crystal  space group  case  method  remark  result
Fe4PdPtNi10  P2/m  -  PBEsol  -  N(E) within ~0.4 eV of EF 0.895 states/eV per atom; spin polarization near the Fermi level -61.66 %; largest local spin magnetic moment μ_spin 2.924 μB; formation energy referenced to the Pbam phases of Fe2PdNi5 and Fe2PtNi5 0.134 meV atom⁻¹
ZrRhPdAu  Pmmm  Zn_Pd, 1 in 8  HSE06  -  N(E) within ~0.4 eV of EF 0.401 states/eV per atom
hexagonal MnCoGe  P63/mmc  Si_Ge, 1 in 12  HSE06  -  N(E) within ~0.4 eV of EF 0.274 states/eV per atom; spin polarization near the Fermi level -21.85 %; total spin moment ms of the cell 55.62 μB; largest local spin magnetic moment μ_spin 3.906 μB
Mg4Al3GaS10  Cm  -  r²SCAN+D3(BJ)  -  theoretical density 2.670 g/cm³; mean nearest-neighbour (NN) spacing 2.320 Å; unit cell dimension a 30.96 Å; lattice parameter b 3.673 Å; lattice constant c 6.354 Å; interaxial angle β in the conventional cell 101.8 deg
CoCrS2Br2  P21/m  two-dimensional crystal, 1 layer  r²SCAN+rVV10  -  magnetic moment per atom 0.5 μB/atom
Ti3Pt2Zn  Pmma  titanium-site vanadium (next to 4 Pt, 4 Ti and 4 Zn), 1 in 12  PET-OMat-S (machine-learned potential)  -  substitution energy E_sub 0.6 eV
Ag  -  Zr_Ag, 1 in 27  SCAN+rVV10  doubtful: it includes the strain energy of another functional's geometry  substitution energy E_sub 0.4 eV
HfZrCoSi2 (010)  C2/m  3.8 Å film  r2SCAN  -  vacuum work function 4.3 eV
ilmenite LiNbO3  -  Na_Nb, 1 in 8  r2SCAN  -  total spin moment ms of the cell 4 μB; largest local spin magnetic moment μ_spin 0.820 μB
CeTe2  P4/nmm  neutral Vac_Te (8-fold site), 24-atom cell  PBEsol  -  spin polarization near the Fermi level 69.71 %; largest local spin magnetic moment μ_spin 0.754 μB
Sc2Ga3AlN6  C2/m  -  MACE-MPA-0 (machine-learned potential)  -  heat of formation -0.9 eV/atom
In2TeSe  P-3m1  two-dimensional crystal, 2 layers  HSE06+D3  -  calculated VBM–CBM gap 1.5 eV
U3Fe2PtGa3  P3  Au substituting for Fe (next to 6 Ga and 3 U), 1 in 6  MACE-MPA-0 (machine-learned potential)  -  substitution energy E_sub -0.4 eV
Pd2NiZn  P4/mmm  Al_Zn, 1 in 8  MACE-MPA-0 (machine-learned potential)  -  substitution energy E_sub -1.2 eV
MnCoPt2Ni2  P2/m  -  PBEsol  -  aggregate compressional wave velocity VP 4.893 km s⁻¹; isotropic aggregate VS 2.605 km s⁻¹; ΘD (elastic) 374.1 K
Mg3Gd  Fm-3m  neutral Mg vacancy (next to 4 Gd and 4 Mg), 32-atom cell, Mg-rich  r2SCAN  not the ground state  formation enthalpy 1.0 eV
Sc7Hf2  P-31m  neutral H_i, 27-atom cell  HSE06  -  N(E) within ~0.4 eV of EF 1.060 states/eV per atom
In2Sn (110)  C2/m  8.4 Å film  PBEsol  -  surface energy σ 0.4 J/m2
MoP2 (100)  Cmc21  4.7 Å film  LDA  -  N(E) within ~0.2 eV of EF 0.643 states/eV per atom
In4HgTe3  P2/c  Bi_Te (site 2 of 3), 1 in 12  r²SCAN+SOC  -  N(E) within ~0.4 eV of EF 0.360 states/eV per atom
Yb4Rh7As6  Im-3m  neutral Vac_As, 34-atom cell, from the pure elements  optPBE-vdW  doubtful: it includes the strain energy of another functional's geometry  formation enthalpy 2.1 eV
LiSrBi  Pnma  neutral Bi_i, 24-atom cell  AM05  -  calculated HOMO-LUMO energy gap ΔEHL 0.000 eV
In5Al2NP6  P1  Ge_P (site 3 of 6), 1 in 12  BLYP  doubtful: it includes the strain energy of another functional's geometry  substitution energy E_sub 1.9 eV
Fe3ZnAl4  P4/mmm  -  r2SCAN  -  N(E) within ~0.4 eV of EF 0.651 states/eV per atom; spin polarization near the Fermi level -49.30 %; largest local spin magnetic moment μ_spin 2.091 μB